Computed values

Formula, Space group, Case, Theory, Remark, Result
"methyl-terminated amorphous SiO2 with residual OH (2.8 Si-CH3 and 1.4 OH per nm²), a model of SiOCH", -, "bis(2,4-dimethylpentadienyl)ruthenium adsorbed, 10 Pa gas pressure, 1.45 nm² cell", transition-state theory on optB88-vdW//r2SCAN+rVV10, not checked against measurements; one patch of a glass that a learned potential made; the slab may have a lower form, "log10 θeq of the intact molecule at 250 °C, neglecting reactions -4.1"
underdense amorphous InGaZnO4 of density 5.53 g/cm³, -, "O atom (bonded to 2 In and 2 Zn at 1.98 to 2.19 Å), pristine structure from quench run 1", LAK on r2SCAN geometries, such values missed their lab check; a learned potential made the glass, electric quadrupole coupling constant C_Q of the O-17 nucleus -3.72 MHz
wolfram, Im-3m, "(112)[-1-11] shear loading, all other σij = 0", DFT-r2SCAN, -, bond length d of the most stretched W–W pair at a shear strain of 17.5% 3.460 angstrom; bond length d of the most stretched W–W pair at a shear strain of 19.2% 3.492 angstrom; bond length d of the most stretched W–W pair at a shear strain of 21% 3.525 angstrom
HfF4(100), -, "reaction Hf(CH3COO)* + F* + CH3COOH(g) → Hf(CH3COO)2* + HF(g) at a top Hf atom (originally bonded to 6 F), 1.52 nm² cell", rev-vdW-DF2//r2SCAN+rVV10, not checked against measurements, ΔE of ligand uptake -0.31 eV
"surface reaction SiCl2OCH3_ads → CH3O_ads + SiCl2_ads on TaSi2(10-12), Si termination", -, -, harmonic transition-state theory on r2SCAN+rVV10//rev-vdW-DF2, the same calculation in rev-vdW-DF2 missed its lab check on barriers, "lg(k_fwd/s⁻¹) at 200 °C 7.9; lg(k_fwd/s⁻¹) at 300 °C 8.8; lg(k_fwd/s⁻¹) at 400 °C 9.5; log10 of the reverse rate coefficient in s⁻¹ per surface site at 300 °C, for unit coverages of the reacting species 11.2"
B1 magnesium monoxide, -, As_i center, DD-RSH-CAM, a lower state may be missing; an unsure finite-size correction; the carriers may be the host's own; a charge may not be stable; the host's gap may be too wide; the guest may have taken a host atom's site; this method missed its lab check, (+5/+3) defect level above the top of the valence band 1.37 eV; (+5/+3) defect level below the bottom of the conduction band 7.16 eV
hydroxylated monoclinic ZrO2(-111) facet bearing 4.5 bridging OH groups per square nanometer, -, "reaction MoCl5 → MoCl4* + Cl* at a full inhibitor layer of (dimethylamino)trimethylsilane (bound by SiMe3(NMe2) + H* → SiC3H9* + C2H7N; 3.0 per nm²), less one molecule per cell,, 10 Pa gas pressure, 1.33 nm² cell", transition-state theory on HSE06-D3(BJ)//r2SCAN+rVV10, "not checked against measurements; other bonds change too; the product can fall back, so it assumes a further step that takes 1 s; with estimated vibrations", "base-10 logarithm of the per-site net rate in s⁻¹ at 250 °C, assuming no competing reactions 0.2; base-10 logarithm of the per-site net rate in s⁻¹ at 400 °C, assuming no competing reactions 0.2; base-10 logarithm of the per-site net rate in s⁻¹ at 550 °C, assuming no competing reactions -0.3"
hcp Ru, P63/mmc, "W migration by the vacancy mechanism, path: the lowest for long-range travel, on Ru's site, paired with a vacancy of Ru", RPBE, a rival form or path lies close; the same calculation in PBEsol missed its lab check, "migration volume (positive if pressure raises the barrier) 3.0 Å^3; strain derivative of the migration barrier for biaxial strain in the (001) plane (tensile positive) -71 meV/%; lower limit over orientations of the slope of hopping barrier versus tensile strain, uniaxial loading along [100] -57 meV/%; highest change in migration barrier per unit tensile strain over all orientations, uniaxial stress along [100] 27 meV/%"
c-elemental silicon, -, "(In_Si + Zn_Si) complex, charge 0, spin 1/2, about Cs symmetry, nucleus: In with 3 Si at 2.52 to 2.54 Å and 1 Zn at 2.89 Å, part of the defect, 3.94 Å from the atom with the most spin", r2SCAN on HSE06 geometries, the cell is far too small for this state, N↑ − N↓ in the atom's Voronoi cell 0.019 electrons
a free-standing (110) film of 6 cation layers cut from tetragonal (P42/nmc) Hf0.5Zr0.5O2, -, "indexed on a 3.6 × 3.6 × 5.2 Å cell, Hf and Zr in alternate planes, with 2 NH3 taken up on each face per 26 Å² cell", one-shot HSE06 on r2SCAN+rVV10 orbitals and geometries, not checked against measurements; it may have no barrier to the lower form; sensitive to the arrangement of H; only metastable; the k-mesh can miss a band edge, "electron affinity (EA) based on the bulk conduction band edge, averaged over the top and bottom surfaces 0.25 eV"
clean AlN(10-10), -, "Al atom (bonded to 2 C and Cl, and to N of the surface) of intact adsorbed AlMe2Cl, surface coverage 1.08 nm⁻²", PBEsol ΔSCF on r2SCAN+rVV10 geometries, "its lab check passed, but had no case like this; its calibration, in a metal, may not carry over; at best metastable, as a reacted form is lower", "EB(Al 2p3/2) (adsorbate-free surface E_vac = 0, calibrated to one experimental line) 79.36 eV"
gas-phase dissociative electron attachment e⁻ + Te(SiMe3)2 → Te(SiMe3)⁻ + SiMe3, -, -, CCSD(T)//ωB97X-D3(BJ), not checked against measurements, thermochemical threshold at 0 K 0.72 eV
Ti2ReB2, P4/mbm, r2SCAN structure, r2SCAN + spin-orbit coupling, -, "(ρ₀λ)_a, constant mean free path 30.0 ×10⁻¹⁶ Ω m²; ρ₀λ product along c (constant mean free path approximation) 11.0 ×10⁻¹⁶ Ω m²; product of bulk resistivity and electron mean free path ρ0λ (constant λ, conductivity averaged over directions) 19.1 ×10⁻¹⁶ Ω m²"
clean RuAl(110), -, "F atom (bonded to Al and Ru of the surface) of reacted ClF3 (split into Cl (on Al and Ru), F (on Al and Ru) and 2 × F (on Al)), surface coverage 1.00 nm⁻²", PBEsol ΔSCF on r2SCAN+rVV10 geometries, "its lab check passed, but had no case like this; other products may be lower", Fermi-referenced F 1s XPS binding energy calibrated to a single measured peak 684.23 eV
polar orthorhombic (Pca21) Hf0.5Zr0.5O2 with Pb on 6.25% of the cation sites and compensating vacancies on 3.12% of the O sites, -, "0 GPa, Hf15Zr15Pb2O62 quasirandom supercell, single configuration", DFT-PBEsol, not checked against measurements, lattice parameter a 5.274 angstrom; cell length b 5.026 angstrom; c-axis lattice constant 5.093 angstrom
clean Cu(111), -, "reaction [C6H5N]H* + SiH3(NiPr2) → [C6H5N]SiH3* + HNiPr2 (SiH3(NiPr2) = (diisopropylamino)silane) at a full inhibitor layer of aniline (bound by aniline → C6H6N* + ½ H2; 5.4 per nm²), less one molecule per cell,, cell footprint 1.48 nm²", rev-vdW-DF2//r2SCAN+rVV10, not checked against measurements; other bonds change too, "energy change of reaction from isolated reactants to adsorbed products 1.00 eV; overall reaction energy, separated reactants to separated products 1.40 eV"